First-principles data

interstitial H in amorphous InGaZnO4 of low density (5.53 g/cm³), 168-atom sample no. 7, Fermi level at the conduction band minimum, against ½H2
functional: HISS
remark: a learned potential made the glass; the activation energy is too high, to judge by measurements
E_form,min + E_mig (long-range), charge +1: 0.63 eV

V_O defect in amorphous In-Ga-Zn oxide, In/Ga/Zn = 1/2/1, 171-atom sample no. 1, Fermi level at the conduction band minimum, against ½O2
functional: HSE06 (relaxed in HSE06)
remark: a learned potential made the glass; not checked against measurements
E_form,min + E_mig (long-range), charge +2: 4.02 eV